Calculated properties

Q: What does PBEsol give for B2 ScMg(110) surface [Pm-3m, no. 221] (5.0 Å film)?
A: The work function is 3.51 eV.

Task: estimate the PW91 result for the (001) surface of W2Mo [Fmmm] (6.7 Å film).
Answer: work function 4.89 eV

Q: What does PBEsol give for NbTaTe8(100) surface [P422, no. 89] (19.4 Å film)?
A: The work function is 4.77 eV.

Q: What does r²SCAN give for the (010) surface of Ti5Nb [Cm] (5.7 Å film)?
A: The work function is 3.40 eV.

Q: What does PBEsol give for In4CuAg(100) surface [I422, no. 97] (13.5 Å film)?
A: The work function is 4.07 eV.

Task: estimate the LDA result for a nanosheet of TiHfS2Se2 [P2/m, no. 10] (1 layer).
Answer: work function 5.73 eV

Task: estimate the PBE result for NiPdGe2(100) surface [Pmn2_1, no. 31] (5.3 Å film).
Answer: work function 4.37 eV

Q: What does PBEsol give for Cu2SrAs2(100) surface [I4/mmm, no. 139] (8.3 Å film)?
A: The work function is 3.52 eV.

Q: What does PBE give for Cu3Au-type Zn3Ti(111) surface (11.1 Å film)?
A: The work function is 3.83 eV.

Q: What does PBEsol give for the (001) surface of orthorhombic PtSi [Pnma] (5.9 Å film)?
A: The work function is 4.70 eV.
In the lab, PtSi (Pnma) shows a work function of 4.97 eV.

Q: What does revPBE+D3(BJ) give for Cu3Au-type Pb3Na(111) surface (14.0 Å film)?
A: The work function is 3.62 eV.

Task: estimate the LDA result for the (001) surface of lautite (CuAsS) [Pnma] (10.9 Å film).
Answer: work function 5.12 eV

Task: estimate the r²SCAN result for the (010) surface of NiAsP [Pca21] (11.1 Å film).
Answer: work function 4.84 eV

Task: estimate the PBE result for SnLi2Pb(110) surface [Fm-3m, no. 225] (5.0 Å film).
Answer: work function 3.30 eV

Q: What does PBE give for a (110)-cut slab of NiPtCoMn (about 8 Å thick (on the ordered crystal's own axes), with W for the outermost Mn)?
A: The work function is 5.13 eV.

Task: estimate the LDA result for hexagonal niobium disilicide(0001) surface (8.8 Å film).
Answer: work function 4.25 eV
When NbSi2 (P6222) is measured, the work function is 4.18 eV (298 K).

Q: What does PBE+D3(BJ) give for a nanosheet of ScAlO3 [P3m1, no. 156] (2 layers) (remark: doubtful)?
A: The work function is 8.74 eV.

Task: estimate the r²SCAN result for bct indium metal(001) surface (13.9 Å film).
Answer: work function 4.11 eV
Experimentally, In (tetragonal, In type, I4/mmm) has a work function of 4.08 eV.

Task: estimate the PBEsol result for WZrC(11-20) surface [P3m1, no. 156] (7.8 Å film).
Answer: work function 3.38 eV

Task: estimate the PBEsol result for the (100) surface of Sn [Imma] (5.8 Å film).
Answer: work function 4.01 eV
Experiment gives Sn (I41/amd) a work function of 4.4 eV ((100) face).

Q: What does PBE give for elemental ruthenium(111) surface [Fm-3m, no. 225] (6.6 Å film)?
A: The work function is 5.03 eV.
Experiment gives Ru (hcp, P63/mmc) a work function of 4.71 eV (298 K).

Task: estimate the r²SCAN result for the (0001) surface of ScAu3 [P63/mmc] (4.8 Å film) (remark: doubtful).
Answer: work function 4.39 eV

Task: estimate the PBEsol result for AlLiSi(001) surface [P4/nmm, no. 129] (19.9 Å film).
Answer: work function 3.15 eV

Q: What does LDA give for Cu2NiCo3(100) surface [C2/m, no. 12] (6.2 Å film)?
A: The work function is 5.20 eV.

Q: What does HSE06 give for lead on the antimony site (site 1 of 2) in a sheet of Bi2Sb2S3Te3 (1 in 4)?
A: The work function is 5.87 eV.

Q: What does rev-vdW-DF2 give for SnPd(100) surface [Pnma, no. 62] (9.1 Å film)?
A: The work function is 4.47 eV.

Task: estimate the r²SCAN result for the (010) surface of PdNiSi2 [Pmn21] (16.1 Å film).
Answer: work function 4.85 eV

Task: estimate the r²SCAN result for the (11-20) surface of RuPt [P-6m2] (6.8 Å film).
Answer: work function 5.02 eV

Task: estimate the PBEsol result for a (001)-cut slab of manganous oxide (about 11 Å thick, with Mg for the outermost Mn).
Answer: work function 2.35 eV

Task: estimate the LDA result for a nanosheet of PtSeTe (remark: doubtful).
Answer: work function 5.27 eV

Task: estimate the LDA result for the (0001) surface of Cu2Al3 [P-3m1] (10.0 Å film).
Answer: work function 4.40 eV

Task: estimate the r2SCAN+D3(BJ)-ATM result for a nanosheet of SnNbS4 [P2/m, no. 10] (1 layer).
Answer: work function 5.74 eV